Within rev-vdW-DF2 on r²SCAN+rVV10 geometries, one Na atom on free-standing pristine graphene, at 4% biaxial tension (remark: not checked against measurements) is found to have a permeation barrier across the sheet, referenced to the landing site of 12.09 eV.
Within DFT-HSE06, a substitutional S impurity at the O site next to a substitutional Y impurity at the Hf site in baddeleyite-type hafnium dioxide (lowest-energy configuration for each charge state) (remark: not checked against measurements) is found to have a lowest eigenvalue of the elastic dipole tensor in charge state +3, with the Fermi level at the VBM (positive for lattice expansion) of 16.1 eV, an elastic dipole P_mid (intermediate eigenvalue, positive for outward expansion of the crystal), charge +3, E_F = VBM of 22.1 eV and a largest elastic dipole eigenvalue at charge +3, Fermi energy at the valence-band maximum (positive if the lattice expands) of 30.4 eV.
Within optB88-vdW//rev-vdW-DF2, the reaction MoCp2Cl2* → Mo(cyclo[CCHCHCHCH])CpCl2* + H* on Mo(110) precovered with 6.8 Cl per nm² (1.75 nm² of surface per periodic cell) (remark: the same calculation in rev-vdW-DF2 missed its lab check on clean surfaces' barriers; it binds differently on the clean surface) is found to have a difference in gas-referenced transition-state energy between the covered and clean surfaces (covered − clean) of 1.46 eV.
Within rev-vdW-DF2, the loss of one N(CH3)2 ligand from Al(N(CH3)2)2Cl* to form Al(N(CH3)2)Cl* and N(CH3)2* on aluminum-terminated Ni2Al3(10-11) (remark: this method missed its lab check) is found to have an activation energy (E_a) relative to the adsorbed reactant state of 0.93 eV and an E_a,app (from the gas-phase reactant) of -2.45 eV.
An O atom (bonded to 4 Zn; 3.10 Å from the defect) at two interstitial H from a split H2 (charge 0; as one H on metal and a hydroxyl; the metals nearest to either H are Zn at 1.6 Å, Zn at 1.7 Å, In at 2.6 Å, Zn at 2.6 Å and In at 2.6 Å) in amorphous In-Zn-O with In:Zn = 2:1 was studied in HSE06 on r²SCAN geometries (remark: such values missed their lab check; a learned potential made the glass), where its ¹⁷O quadrupolar coupling constant C_Q equals 2.63 MHz.
A substitutional Hf impurity at the Si site next to a substitutional S impurity at the O site in alpha-quartz silicon dioxide in P3_221 (charge +3, spin 1/2, about C1 symmetry, nucleus: S with 1 O at 1.58 Å and 1 Si at 2.34 Å, part of the defect and with the most spin) was studied in DD-PBE0 on HSE06 geometries, where its site spin magnetisation (Voronoi-cell integration) equals 0.750 electrons.
Within rev-vdW-DF2, Rh4F20 (solid) (molecular solid, P21/c, 2 f.u. per primitive cell) (remark: this method missed its lab check on differences between like compounds; melting and decomposition are ignored; the crystal's vibrations may need more k-points; a free molecule has an imaginary mode; a free molecule's electronic state is unsure; this functional's sublimation energies depend on the pseudopotentials) is found to have a log₁₀[p_vap(50 °C)/Pa] of 0.2.
A surface Si atom (bonded to H and 2 Si, and to C of the adsorbate; 1.4 Å below the adsorbate-free surface's top heavy atom) beside reacted NiCp2 (inserted into a surface Si-Si bond) on Si(100)-(2×1), with one OH and one H on each dimer, and every OH on the same side of the row (coverage 0.85 per nm²) was studied in HSE06 ΔSCF on r²SCAN+rVV10 geometries (remark: its lab check passed, but had no case like this; the surface is metastable, as it has a lower form; other products may be lower), where its E_B(Si 2p3/2) (adsorbate-free surface E_vac = 0, calibrated to one experimental line) equals 104.01 eV and its silicon 2p3/2 core-electron binding energy shift (ΔCEBE) from the same level in the substrate equals 0.33 eV.
Within r²SCAN with a full core hole, an O atom (neighbours Zn at 1.85 Å (which has 3 O), Zn at 2.01 Å (4 O), Zn at 2.07 Å (4 O), In at 2.09 Å (5 O); 3.67 Å from the defect) at an O vacancy (charge +2; the missing O was bonded to 1 In and 2 Zn; nearest metals Zn at 2.0 Å, In at 2.1 Å, Zn at 2.4 Å, Zn at 3.4 Å and Zn at 3.4 Å) in amorphous In-Zn oxide (In:Zn = 1:1) (remark: such values missed their lab check; a learned potential made the glass; includes a lasting rearrangement of the glass) is found to have an O K-edge absorption onset shift relative to the same atom without the defect of -0.31 eV and an O K-edge XAS spectral centroid relative to that of the same atom in the absence of the defect of 0.07 eV.
outward diffusion of B at the Al-terminated Al3Ti(110) surface (1.4 B atoms/nm², from its most stable site up to 2.15 Å deep to that on the surface) was studied in rev-vdW-DF2 (remark: not checked against measurements; the highest saddle may be that of a move along the surface), where its zero-point energy correction to the barrier equals -0.05 eV.
Within DD-PBE0 on HSE06 geometries, Ca on Ga's site next to Cl on O's site in beta-Ga2O3 in C2/m (charge +2, spin 1, on the Ga site with 4 O at a mean 1.84 Å and the O site with 3 Ga at a mean 1.91 Å, about C1 symmetry, nucleus: O with 2 Ga at 1.85 to 1.90 Å and 1 Ca at 2.15 Å, 3.83 Å from the atom with the most spin) is found to have a ¹⁷O isotropic hyperfine coupling constant of -41.9 MHz, an A_dip(¹⁷O) (A∥ = A_iso + 2A_dip) of -35.6 MHz, a ¹⁷O quadrupolar coupling constant C_Q of 7.95 MHz and a site spin magnetisation (Voronoi-cell integration) of 0.436 electrons.
Within r²SCAN+rVV10, the band of the O-H stretch of weakly hydrogen-bonded OH bonded to two Al (the higher in wavenumber of 2 such; one mode per cell) at the reacting site before the step O-SiMe3* + TiCl4 → O-TiCl3* + SiMe3Cl (earlier: SiMe3(NMe2) binds at O-H and loses NMe2 as HNMe2) on hydroxylated alpha-Al2O3 (0001) carrying 15.3 × 10¹⁴ bridging OH/cm² (cell covering 1.4 square nanometres) (remark: not checked against measurements) is found to have an IR intensity per cell with the field normal to the surface of 57 km/mol.
A surface Y atom (bonded to 5 O, and to F of the adsorbate; 0.9 Å below the adsorbate-free surface's top heavy atom; one of 2 alike) beside reacted MoF6 (split into F5Mo (on O and Y) and F (on Y)) on bare (111) slab of bixbyite-phase Y2O3 (coverage 0.52 × 10¹⁴ cm⁻²) was studied in HSE06 ΔSCF on r²SCAN+rVV10 geometries (remark: its lab check passed, but had no case like this; its calibration, in a metal, may not carry over; other products may be lower; less sure for a transition metal in a compound), where its E_B(Y 3d5/2) (adsorbate-free surface E_vac = 0, calibrated to one experimental line) equals 161.24 eV.
Within r²SCAN+rVV10 on rescaled rev-vdW-DF2 geometries, Si out-diffusion at Al-terminated Al3Ta(110) (1.4 Si/nm², subsurface (2.15–5 Å) → surface, most stable sites) (remark: not checked against measurements; metastable, as a structure with a displaced host atom lies over 1 eV lower; the saddle leads to a state with a displaced host atom; not the effective barrier, as the route passes a lower minimum that would trap the atom) is found to have an energy of the saddle point relative to the starting site, without zero-point energy of 0.57 eV.
A substitutional Sn impurity at the Ge site next to a F interstitial defect in zinc-blende SiGe (an ordered alloy, charge -1, C3v symmetry, local vibrational mode: the 2nd highest of 3, in a phonon gap) was studied in DFT-r2SCAN (remark: may depend on the cell's size and k-points), where its fractional contribution of the defect's fluorine atom to the kinetic energy of the mode equals 0.41, its fraction of the mode's kinetic energy on a Si atom 1.80 Å from the defect's F atom equals 0.39, its fraction of the mode's kinetic energy on a nearby Sn atom equals 0.08 and its vibration angle of the defect's F atom from a ⟨111⟩ direction equals 3 degrees.
Within r²SCAN+rVV10, one Ar atom in glassy La2Si2O7 (at one cell's bottleneck, in a ring of 4 La, 1 Si and 5 O atoms, centred 1.68 Å from the nearest atom of the undisturbed glass, closest contact Ar to O 2.60 Å, at the transition state) (remark: a learned potential made the glass; bonds of the glass change; one of the path's saddles is unconfirmed, so the barrier may be too low) is found to have a guest harm. vib. freq. (highest, glass fixed) of 270 cm^-1 and a 2nd highest harmonic vibrational wavenumber of the guest in the rigid glass of 180 cm^-1.